First-principles data

When a Co substitutional on Zn (next to 10 Zn) in MgNiZn11 [P-1] (1 in 22) is calculated with r²SCAN, the cell length a is 4.965 Å, the lattice parameter b is 6.583 Å, the lattice constant c is 6.596 Å, the mean distance between the dopant and its 10 nearest neighbours is 2.510 Å and the relative variation of the volume per atom is -1.975 %.

We ran PBEsol+D3 on a sheet of InSbS2Se [P21/m] (1 layer) and found that its ionization potential is 5.46 eV.

When Ta substituting for Sc in ScHfIr2 [P4/mmm] (1 in 8) is calculated with HSE (remark: doubtful), the DOS within ~0.4 eV of EF is 0.413 states/eV per atom.

When Ba2ZnAl [R3m] is calculated with GGA-PBEsol, the DOS within ~0.2 eV of EF is 1.146 states/eV per atom, the avg. Fermi velocity vF is 2.338 10⁵ m/s, the G_VRH is 4.70 GPa, the VRH Young's modulus is 12.58 GPa, the elastic stiffness c11 is 24.52 GPa and the elastic stiffness c12 is 8.71 GPa.

We ran r²SCAN on Cu2ZnSiS2Se2 [P1] and found that its cell length a is 5.362 Å, its lattice parameter b is 5.372 Å, its lattice constant c is 6.574 Å, its density ρ is 4.730 g/cc, its nearest-neighbor distance averaged over all atoms is 2.247 Å and its mean separation ⟨d⟩ between zinc and its 4 closest neighbors is 2.418 Å.

We ran GGA-PBEsol on Co2Ni7 [P-31m] and found that its atomic volume is 10.4 A^3/atom.

When a Sr substitutional on Ca in Ca2RhAl3 [R-3m] (1 in 8) is calculated with r²SCAN, the substitution energy E_sub is 0.59 eV.

We ran vdW-DF2 on Cs2SnCl6 (10-10) [P-3m1] (12.5 Å film) (remark: doubtful: it includes the strain energy of another functional's geometry) and found that its γ_surf is 0.18 J/m2.

We ran GGA-PBEsol on a neutral Mg vacancy in MgZn3Se3Te [Amm2] (32-atom cell) and found that its theoretical maximum gap around the Fermi energy is 1.328 eV and its theoretical occupied-unoccupied gap is 0.000 eV.

We ran PET-OMat-S (machine-learned potential) on MoPd2Au2 [P-3m1] and found that its G_VRH is 29.26 GPa, its VRH Young's modulus is 82.55 GPa, its elastic stiffness c11 is 216.7 GPa, its elastic stiffness c12 is 166.3 GPa, its elastic stiffness c13 is 103.7 GPa and its elastic stiffness c33 is 213.6 GPa.

When Mn2Fe3Pd (010) [C2/m] (7.0 Å film) is calculated with GGA-PBEsol (remark: doubtful), the theoretical band gap Eg is 0.00 eV.

We ran HSE on Pb4SnSSe4 (100) [I4/m] (19.1 Å film) and found that its ionization potential is 4.71 eV.